Calculated properties

According to G₀W₀@HSE06, monoclinic Be2CdSe3 [Cc, monoclinic] has a least direct gap by G0W0 from HSE06 of 3.97 eV and an excess of the least direct gap over the band gap by G0W0 from HSE06 of 0.00 eV.